* Pt in Fm3̄m, Ru substituting for Pt at the (111) coherent twin boundary: r²SCAN magnetic moment of the ruthenium atom on the lattice site closest to the fault 1.63 Bohr magnetons, magnetic moment of the ruthenium atom at a site remote from the fault plane 1.58 Bohr magnetons